[SevenNet-l3i5+D3(BJ) (machine-learned potential)] ordered SrHf0.5Zr0.5O3 (#87), F-on-O substitution (F_O) (2-fold site), 1 in 18: substitution energy = 0.80 eV